Task: estimate the hybrid DFT (HSE06) result for ordered PtTa0.75Nb0.25 in I4/mmm, no. 139.
Answer: calculated band gap 0.00 eV

Task: estimate the hybrid DFT (HSE06) result for Mn2PtGe in P4/mmm, no. 123.
Answer: calculated band gap 0.00 eV

Task: estimate the hybrid DFT (HSE06) result for Lu2IrNi3 in R-3m.
Answer: calculated band gap 0.00 eV

Q: What does HSE12s give for Pd3CuIn2 in P4/mmm, no. 123?
A: The calculated band gap is 0.00 eV.